zinc-blende Si₀.₅Ge₀.₅ in F-43m, Hᵢ-Ga(Si), an ordered alloy, in its lowest form at each charge
functional: HSE06
remark: not checked against measurements
change in defect formation energy at -1.5% volumetric strain under hydrostatic deformation, charge state 0: 102 meV
change in defect formation energy at +1.5% volumetric strain under hydrostatic deformation, charge state 0: -102 meV
formation energy relative to the unstrained crystal at -2% biaxial strain in the (001) plane, most stable orientation, defect charge 0: 156 meV
formation energy relative to the unstrained crystal at +2% biaxial strain in the (001) plane, most stable orientation, defect charge 0: -187 meV
ΔE_form (-1% strain, uniaxial stress ∥ [110], q = 0, most stable orientation): 33 meV
ΔE_form (+1% strain, uniaxial stress ∥ [110], q = 0, most stable orientation): -57 meV

HfO2 in Pca21, vacancy of O, in its lowest form at each charge
functional: HSE06
remark: the supercell may bias an open shell's anisotropy; not checked against measurements
hydrostatic strain-induced shift in formation energy for charge state q = +1 at ΔV/V = -1.5%, with E_F at the valence band maximum: -23 meV
hydrostatic strain-induced shift in formation energy for charge state q = +1 at ΔV/V = +1.5%, with E_F at the valence band maximum: 13 meV
ΔE_form (-2% biaxial strain, (001) plane, q = +1, E_F at VBM): -85 meV
ΔE^f (q = +1, E_F = E_v, σ ∥ [100], ε = -1%): 1 meV
ΔE^f (q = +1, E_F = E_v, σ ∥ [100], ε = +1%): -4 meV

4H-SiC in P63mc, As on Si's site next to F on C's site, in its lowest form at each charge
functional: HSE06
remark: not checked against measurements
hydrostatic strain-induced shift in formation energy for charge state q = +2 at ΔV/V = -1.5%, with E_F at the valence band maximum: 159 meV
hydrostatic strain-induced shift in formation energy for charge state q = +2 at ΔV/V = +1.5%, with E_F at the valence band maximum: -159 meV
ΔE_form (+2% biaxial strain, (001) plane, q = +2, E_F at VBM): -298 meV
E_form(ε = -1%) − E_form(ε = 0), uniaxial σ ∥ [100], q = +2, E_F = E_V, lowest-energy orientation: 144 meV
E_form(ε = +1%) − E_form(ε = 0), uniaxial σ ∥ [100], q = +2, E_F = E_V, lowest-energy orientation: -71 meV

GaN, Wᵢ, in its lowest form at each charge
functional: HSE06
remark: not checked against measurements
hydrostatic strain-induced shift in formation energy for charge state q = +4 at ΔV/V = -1.5%, with E_F at the valence band maximum: 420 meV
hydrostatic strain-induced shift in formation energy for charge state q = +4 at ΔV/V = +1.5%, with E_F at the valence band maximum: -411 meV
ΔE_form (-2% biaxial strain, (001) plane, q = +4, E_F at VBM): 1196 meV
ΔE_form (+2% biaxial strain, (001) plane, q = +4, E_F at VBM): -644 meV
E_form(ε = -1%) − E_form(ε = 0), uniaxial σ ∥ [100], q = +4, E_F = E_V, lowest-energy orientation: 344 meV
E_form(ε = +1%) − E_form(ε = 0), uniaxial σ ∥ [100], q = +4, E_F = E_V, lowest-energy orientation: -72 meV

wurtzite AlN in P63mc, Ge on Al's site next to interstitial H, in its lowest form at each charge
functional: HSE06
remark: the pair may not be bound; not checked against measurements
hydrostatic strain-induced shift in formation energy for charge state q = -2 at ΔV/V = -1.5%, with E_F at the valence band maximum: 270 meV
hydrostatic strain-induced shift in formation energy for charge state q = -2 at ΔV/V = +1.5%, with E_F at the valence band maximum: -274 meV
ΔE_form (-2% biaxial strain, (001) plane, q = -2, E_F at VBM): 554 meV
ΔE_form (+2% biaxial strain, (001) plane, q = -2, E_F at VBM): -748 meV
E_form(ε = -1%) − E_form(ε = 0), uniaxial σ ∥ [100], q = -2, E_F = E_V, lowest-energy orientation: 106 meV
E_form(ε = +1%) − E_form(ε = 0), uniaxial σ ∥ [100], q = -2, E_F = E_V, lowest-energy orientation: -134 meV

Ir, Au(Ir)
functional: PBEsol
remark: this method missed its lab check
change in defect formation energy at -1.5% volumetric strain under hydrostatic deformation: 97 meV
change in defect formation energy at +1.5% volumetric strain under hydrostatic deformation: -98 meV
ΔE_f at -2% biaxial strain in the (111) plane: 170 meV
ΔE_f at +2% biaxial strain in the (111) plane: -217 meV
change in defect formation energy at -1% strain under uniaxial stress along [100]: 25 meV
change in defect formation energy at +1% strain under uniaxial stress along [100]: -31 meV

C54 Si₂Ti in Fddd, S(Ti)
functional: PBEsol
remark: not checked against measurements
change in defect formation energy at -1.5% volumetric strain under hydrostatic deformation: 102 meV
change in defect formation energy at +1.5% volumetric strain under hydrostatic deformation: -106 meV
ΔE_f at -2% biaxial strain in the (001) plane: 161 meV
ΔE_f at +2% biaxial strain in the (001) plane: -232 meV
change in defect formation energy at -1% strain under uniaxial stress along [100]: 26 meV
change in defect formation energy at +1% strain under uniaxial stress along [100]: -38 meV

Cu in Fm-3m, Pt on Cu's site
functional: PBEsol
remark: this method missed its lab check
change in defect formation energy at -1.5% volumetric strain under hydrostatic deformation: 76 meV
change in defect formation energy at +1.5% volumetric strain under hydrostatic deformation: -70 meV
ΔE_f at -2% biaxial strain in the (111) plane: 149 meV
ΔE_f at +2% biaxial strain in the (111) plane: -100 meV
change in defect formation energy at -1% strain under uniaxial stress along [100]: 10 meV
change in defect formation energy at +1% strain under uniaxial stress along [100]: -7 meV

Al, Ti(Al)
functional: PBEsol
remark: this method missed its lab check
change in defect formation energy at -1.5% volumetric strain under hydrostatic deformation: -7 meV
change in defect formation energy at +1.5% volumetric strain under hydrostatic deformation: 9 meV
ΔE_f at -2% biaxial strain in the (111) plane: -3 meV
ΔE_f at +2% biaxial strain in the (111) plane: 32 meV
change in defect formation energy at -1% strain under uniaxial stress along [100]: 0 meV
change in defect formation energy at +1% strain under uniaxial stress along [100]: 2 meV

rhombohedral LaAlO3 in R-3c, Mg on Al's site, in its lowest form at each charge
functional: HSE06
remark: rough, as the host's stress is far from linear; not checked against measurements
hydrostatic strain-induced shift in formation energy for charge state q = -1 at ΔV/V = -1.5%, with E_F at the valence band maximum: 137 meV
hydrostatic strain-induced shift in formation energy for charge state q = -1 at ΔV/V = +1.5%, with E_F at the valence band maximum: -137 meV
ΔE_form (+2% biaxial strain, (001) plane, q = -1, E_F at VBM): -400 meV
E_form(ε = -1%) − E_form(ε = 0), uniaxial σ ∥ [100], q = -1, E_F = E_V, lowest-energy orientation: -48 meV
E_form(ε = +1%) − E_form(ε = 0), uniaxial σ ∥ [100], q = -1, E_F = E_V, lowest-energy orientation: -70 meV

c-In₂O₃, Oᵢ-Si(In), in its lowest form at each charge
functional: HSE06
remark: not checked against measurements
hydrostatic strain-induced shift in formation energy for charge state q = -1 at ΔV/V = -1.5%, with E_F at the valence band maximum: 94 meV
hydrostatic strain-induced shift in formation energy for charge state q = -1 at ΔV/V = +1.5%, with E_F at the valence band maximum: -99 meV
change in defect formation energy at -2% biaxial strain in the (001) plane, most favorable orientation, charge state -1, Fermi level at the VBM: -33 meV
change in defect formation energy at +2% biaxial strain in the (001) plane, most favorable orientation, charge state -1, Fermi level at the VBM: -277 meV
E_form(ε = -1%) − E_form(ε = 0), uniaxial σ ∥ [110], q = -1, E_F = E_V, lowest-energy orientation: -85 meV
E_form(ε = +1%) − E_form(ε = 0), uniaxial σ ∥ [110], q = -1, E_F = E_V, lowest-energy orientation: -149 meV

low quartz (O₂Si), V(O)-V(O), in its lowest form at each charge
functional: HSE06
remark: the supercell may bias an open shell's anisotropy; not checked against measurements
hydrostatic strain-induced shift in formation energy for charge state q = -1 at ΔV/V = -1.5%, with E_F at the valence band maximum: -37 meV
hydrostatic strain-induced shift in formation energy for charge state q = -1 at ΔV/V = +1.5%, with E_F at the valence band maximum: 35 meV
ΔE_form (-2% biaxial strain, (001) plane, q = -1, E_F at VBM): -127 meV
ΔE_form (+2% biaxial strain, (001) plane, q = -1, E_F at VBM): 109 meV
E_form(ε = -1%) − E_form(ε = 0), uniaxial σ ∥ [100], q = -1, E_F = E_V, lowest-energy orientation: -34 meV
E_form(ε = +1%) − E_form(ε = 0), uniaxial σ ∥ [100], q = -1, E_F = E_V, lowest-energy orientation: 13 meV